DFT results

HSE06 gives Pb2Si3 (lead silicide) (R-3m) a calculated band-gap energy of 0.0 eV.

HSE06 gives Pb2AlTaO6 (lead aluminum tantalum oxide) (Fm-3m) a calculated band-gap energy of 3.8 eV.